Calculated properties

3C-silicon carbide (space group F-43m, cubic), point defect Ca_C, defect charge +2, Ca relaxes away from the ideal site | r²SCAN | Ca–Si distance for the 2 nearest Si atoms among the neighbors of Ca and of its initial site: 2.42 Å | Ca–Si bond-stretching force constant k (2 closest Si among the neighbours of Ca and of its original site): 11.2 eV/Å² | Ca–C distance for the 4 nearest C atoms among the neighbors of Ca and of its initial site: 2.53 Å | Ca–C bond-stretching force constant k (4 closest C among the neighbours of Ca and of its original site): 2.2 eV/Å² | Ca···Si contact distance for the 3rd to 4th closest of the Si atoms adjacent to Ca or to its site before relaxation: 2.74 Å | Ca–Si stretching force constant for the 3rd to 4th nearest Si among the neighbors of Ca and of its initial site: 5.9 eV/Å²